Computed values

| crystal | symmetry | theory | magnetization M [μ_B/atom] |
|---|---|---|---|
| MnRuRhSn | F-43m | r²SCAN | 0.00 |
| Cu<sub>2</sub>(PO<sub>4</sub>)F | C2/c | r²SCAN | 0.00 |